[LAK on r2SCAN geometries] indium zinc oxide (amorphous, 2 In per 1 Zn), O atom (bonded to 2 In and 2 Zn; 2.68 Å from the defect) at interstitial H (charge -1; as H on metal; nearest metals Zn at 1.7 Å, In at 1.8 Å, Zn at 3.0 Å, In at 3.2 Å and In at 3.3 Å) (remark: such values missed their lab check; a learned potential made the glass; usually not the lowest form at this charge): electric quadrupole coupling constant C_Q of the O-17 nucleus = 2.51 MHz
[HSE06 on r2SCAN geometries] amorphous-phase InGaZnO4, O atom (bonded to 2 Ga and 2 Zn; to 1 Ga and 2 Zn without the defect; 3.00 Å from the defect) at interstitial H (charge -1; as a hydroxyl; nearest metals Zn at 2.3 Å, Ga at 2.5 Å, Zn at 2.8 Å, Ga at 2.9 Å and Ga at 3.2 Å) (remark: such values missed their lab check; a learned potential made the glass; it may ionize in a larger cell; metals trap two of the electrons, and in HSE06 such forms are almost never as stable as charge +1; includes a lasting rearrangement of the glass): electric quadrupole coupling constant C_Q of the O-17 nucleus = -2.15 MHz
[r2SCAN with semicore states] amorphous multicomponent oxide with In, Ga and Zn cations in a mole ratio of 3:1:1, O atom (bonded to 3 In and 1 Zn at 2.02 to 2.22 Å), quenched, defect-free, sample ID 3 (remark: such values missed their lab check; a learned potential made the glass): electric quadrupole coupling constant C_Q of the O-17 nucleus = 2.18 MHz
[r²SCAN] amorphous multicomponent oxide with In, Ga and Zn cations in a mole ratio of 1:1:4, O atom (bonded to 4 Zn; 2.82 Å from the defect) at an O vacancy holding one H (charge -1; as H on metal; the missing O was bonded to 4 Zn; nearest metals Zn at 1.1 Å, Zn at 1.6 Å, Zn at 2.2 Å, Zn at 3.2 Å and Zn at 3.3 Å) (remark: such values missed their lab check; a learned potential made the glass; metals trap two of the electrons, and in HSE06 such forms are almost never as stable as charge +1; includes a lasting rearrangement of the glass; the sign means little, as η is near 1): electric quadrupole coupling constant C_Q of the O-17 nucleus = 0.83 MHz, quadrupole asymmetry parameter η = 0.95
[LAK on r2SCAN geometries] indium zinc oxide (amorphous, 1 In per 5 Zn), O atom (bonded to 1 In and 3 Zn; 2.62 Å from the defect) at an O vacancy (charge 0; the missing O was bonded to 1 In and 3 Zn; nearest metals Zn at 1.6 Å, Zn at 1.7 Å, In at 2.2 Å, Zn at 2.6 Å and Zn at 3.1 Å) (remark: such values missed their lab check; a learned potential made the glass): electric quadrupole coupling constant C_Q of the O-17 nucleus = -2.49 MHz
[r²SCAN] amorphous In2O3, O atom (bonded to 4 In; 3.32 Å from the defect) at interstitial H (charge +1; as a hydroxyl; nearest metals In at 2.6 Å, In at 2.7 Å, In at 2.8 Å, In at 2.9 Å and In at 3.1 Å) (remark: such values missed their lab check; a learned potential made the glass): electric quadrupole coupling constant C_Q of the O-17 nucleus = -2.34 MHz, quadrupole asymmetry parameter η = 0.31
[LAK on r2SCAN geometries] amorphous In-Zn oxide (In:Zn = 1:3), O atom (of a hydroxyl; neighbours Zn at 1.96 Å (which has 4 O), In at 2.08 Å (5 O); H at 0.976 Å; 0.98 Å from the defect) at interstitial H (charge -1; as a hydroxyl; nearest metals Zn at 2.4 Å, Zn at 2.4 Å, In at 2.5 Å, In at 2.6 Å and Zn at 3.4 Å) (remark: such values missed their lab check; a learned potential made the glass; it may ionize in a larger cell; metals trap two of the electrons, and in HSE06 such forms are almost never as stable as charge +1; the sign means little, as η is near 1): electric quadrupole coupling constant C_Q of the O-17 nucleus = 6.50 MHz, quadrupole asymmetry parameter η = 0.94
[LAK on r2SCAN geometries] gallium zinc oxide (amorphous, 5 Ga per 1 Zn), O atom (bonded to 3 Ga; 2.51 Å from the defect) at interstitial H (charge -1; as a hydroxyl; nearest metals Zn at 2.4 Å, Ga at 2.4 Å, Ga at 2.9 Å, Ga at 3.1 Å and Ga at 3.6 Å) (remark: such values missed their lab check; a learned potential made the glass; metals trap two of the electrons, and in HSE06 such forms are almost never as stable as charge +1; includes a lasting rearrangement of the glass): electric quadrupole coupling constant C_Q of the O-17 nucleus = 5.03 MHz
[LAK on r2SCAN geometries] gallium zinc oxide (amorphous, 2 Ga per 1 Zn), O atom (bonded to 2 Ga and 1 Zn; 2.76 Å from the defect) at an O vacancy (charge +2; the missing O was bonded to 2 Ga and 1 Zn; nearest metals Zn at 2.6 Å, Ga at 2.9 Å, Ga at 3.0 Å, Ga at 3.1 Å and Ga at 3.2 Å) (remark: such values missed their lab check; a learned potential made the glass): electric quadrupole coupling constant C_Q of the O-17 nucleus = -6.06 MHz
[LAK on r2SCAN geometries] amorphous In-Ga-Zn oxide (In:Ga:Zn = 2:1:1), O atom (bonded to 1 In, 1 Ga and 1 Zn; 3.40 Å from the defect) at interstitial H (charge -1; as H on metal; nearest metals Zn at 1.6 Å, In at 2.0 Å, In at 2.4 Å, Zn at 2.8 Å and Ga at 3.7 Å) (remark: such values missed their lab check; a learned potential made the glass; usually not the lowest form at this charge; includes a lasting rearrangement of the glass): electric quadrupole coupling constant C_Q of the O-17 nucleus = 5.78 MHz
[HSE06 on r2SCAN geometries] amorphous multicomponent oxide with In, Ga and Zn cations in a mole ratio of 2:1:2, O atom (bonded to 2 In and 2 Zn; 2.93 Å from the defect) at interstitial H (charge +1; as a hydroxyl; nearest metals In at 2.5 Å, In at 2.7 Å, In at 2.8 Å, Zn at 2.8 Å and In at 2.9 Å) (remark: such values missed their lab check; a learned potential made the glass; includes a lasting rearrangement of the glass; the sign means little, as η is near 1): electric quadrupole coupling constant C_Q of the O-17 nucleus = 3.45 MHz
[HSE06 on r2SCAN geometries] amorphous multicomponent oxide with In, Ga and Zn cations in a mole ratio of 5:1:6, O atom (bonded to 1 In and 3 Zn; 3.12 Å from the defect) at an O vacancy holding one H (charge +1; as H on metal; the missing O was bonded to 1 In, 1 Ga and 2 Zn; nearest metals Zn at 1.9 Å, In at 2.0 Å, Ga at 2.9 Å, Zn at 3.5 Å and Zn at 3.6 Å) (remark: such values missed their lab check; a learned potential made the glass; includes a lasting rearrangement of the glass): electric quadrupole coupling constant C_Q of the O-17 nucleus = -1.19 MHz